First-principles data

cubic Fe [Im-3m, No. 229], (001) slab, 13.8 Å slab by WC (remark: doubtful: it includes the strain energy of another functional's geometry) → surface energy γ 3.11 J/m²; vs lab value: Fe (Im-3m): mean surface energy 2.17 J/m²
rhombohedral PdNi [R-3m, No. 166] by DFT-r2SCAN → density of states within about 0.2 eV of the Fermi energy 1.140 states/eV per atom, ⟨v_F⟩ 3.252 10⁵ m/s, spin polarization near the Fermi level -70.41 %, maximum local spin moment 0.965 Bohr magnetons